Simulation summary

Crystal; System; Functional; Remark; Result
(010)-oriented monoclinic HfO2 between two (001)-oriented TiN electrodes with O added at an areal density of 7.5 nm⁻²; "Hf atom (bonded to 5 O at 2.03 to 2.27 Å and 1 N at 2.05 Å; bonded to the added N; 3.0 Å into the monoclinic HfO2(010) from the electrode's outer plane) at N on O's site (1.5 Å into the monoclinic HfO2(010) from the electrode's outer plane) in a stack"; LAK ΔSCF on r²SCAN geometries; "atoms' shifts narrowly missed their lab check; one small model of the interface; includes a wider rearrangement of the stack; the frozen core made Hf's shifts 21% too large in test molecules"; ΔE_B(Hf 4f) relative to the same atom in the defect-free system -0.21 eV
metal-insulator-metal stack (amorphous HfO2, Ti3AlC(001) electrodes); "Hf atom (bonded to 1 N at 2.04 Å and 5 O at 2.06 to 2.39 Å; bonded to the added N; 2.8 Å into the amorphous HfO2 from the electrode's outer plane) at N on O's site (1.6 Å into the amorphous HfO2 from the electrode's outer plane) in a stack"; r²SCAN ΔSCF; "atoms' shifts narrowly missed their lab check; one small model of the interface; the stack's own moments are left out; without the defect, a final state screened by an electron from the metal, up to 1 eV under the poorly screened one; the frozen core made Hf's shifts 21% too large in test molecules"; ΔE_B(Hf 4f) relative to the same atom in the defect-free system -0.43 eV
α-Al2O3; complex formed by a vacancy on the oxygen sublattice and a hafnium-for-aluminum substitution (V(O)–Hf(Al)), charge +1, atom: Hf with 5 O at 1.99 to 2.27 Å, part of the defect; HSE06 ΔSCF on r²SCAN geometries; "such values missed their lab check, which had only other elements; the frozen core may make Hf's shifts 10 to 20% too large"; ΔE_B(Hf 4f) relative to Hf_Al (q = +1) -0.22 eV
a-HfO2-coated a-In3GaZn2O8; "Hf atom (bonded to 7 O at 2.05 to 2.32 Å; bonded to the added O; 3.2 Å into the amorphous HfO2 from the interface) at interstitial O (charge 0; 2.8 Å into the amorphous HfO2 from the interface) in a stack"; PBEsol ΔSCF on HSE06 geometries; "atoms' shifts narrowly missed their lab check; one small model of the interface; includes a wider rearrangement of the stack; atoms move off their sites; the frozen core made Hf's shifts 21% too large in test molecules"; "ΔE_B(Hf 4f) relative to the same atom in the defect-free system -0.05 eV; initial-state part of the defect-induced Hf 4f BE shift (same atom, with vs. without the defect) -0.07 eV; Hf 4f chemical shift due to final-state effects, relative to the same atom in the defect-free system 0.02 eV"